Calculated properties

According to one-shot HSE06 on r2SCAN+rVV10 orbitals and geometries, a slab model of the tetragonal ZrO2 (110) surface (P42/nmc, free-standing, 6 cation layers) (hkl relative to a 3.6 Å × 3.6 Å × 5.2 Å cell, unpassivated) (remark: not checked against measurements; it may have no barrier to the lower form; only metastable) has a surface energy per unit area (mean of both faces) of 1.8 J m⁻² and a relative energy with the bulk monoclinic (P21/c) phase set to zero of 587.8 meV per cation.
According to PBEsol on r2SCAN+rVV10 geometries, a substrate-free HfO2 film 12 cation layers thick, cut parallel to the (101) plane of the non-polar Pbcn crystal (hkl relative to a 4.9 Å × 5.7 Å × 5.2 Å cell, unpassivated) (remark: not checked against measurements) has a surface energy per unit area (mean of both faces) of 1.6 J m⁻², a relative energy with the bulk monoclinic (P21/c) phase set to zero of 468.7 meV per cation, an energy of the uncleaved crystal above the bulk monoclinic phase (space group P21/c) of 133.1 meV per cation and an unsigned vacuum potential jump ΔV_vac between opposite faces of 0.00 eV.
According to LDA on r2SCAN+rVV10 geometries, an m-Hf0.5Zr0.5O2 (011) slab in vacuum (P21/c, 8 cation layers) (alternating Hf and Zr planes, 1 O per surface per 38 Å² cell replaced by 2 F each) (remark: not checked against measurements) has a surface energy per unit area (mean of both faces, relative to the crystal and free HF and H2O at 0 K) of 0.4 J m⁻², an E_form referenced to monoclinic P21/c bulk and free molecular HF and H2O at 0 K of 106.0 meV per cation, an E(products) − E(reactants) per O replaced by 2 F when the clean slab reacts with HF and liberates H2O of -3.274 eV and an unsigned vacuum potential jump ΔV_vac between opposite faces of 0.04 eV.
According to r2SCAN+rVV10//rev-vdW-DF2, a (111)-oriented surface of IrSi (space group Pnma) (outer planes as cut: Ir/Si/Ir/Si2 at depths of 0.0/0.8/1.1/1.2 Å, axes: 5.6 × 3.3 × 6.3 Å) (remark: not checked against measurements) has a surface energy per unit area of 2.4 J m⁻².
At the LDA on r2SCAN+rVV10 geometries level, a free-standing brookite TiO2(100) slab with 5 cation layers (hkl relative to a 9.2 Å × 5.4 Å × 5.1 Å cell, unpassivated) (remark: not checked against measurements) shows a surface energy per unit area (mean of both faces) of 1.2 J m⁻² and an unsigned vacuum potential jump ΔV_vac between opposite faces of 0.16 eV.